DFT results

Compound & Method & Breaking C-H bond distance at the TS [Å] & Imaginary frequency of the transition state (magnitude, rigid slab) [1/cm] & Transition-state net Bader charge of the adsorbate [e] & E_ZPE(TS) − E_ZPE(IS) [eV] \\
\hline
elementary step CpH* → (Cp)* + H* over Ru(0001) & rev-vdW-DF2 & 1.49 & 937 & -0.34 & -0.13 \\
the reaction CH3CH(CH3)OH* → CH3C(CH3)OH* + H* on Mo(110) & rev-vdW-DF2 & 1.51 & 1051 & -0.36 & -0.19 \\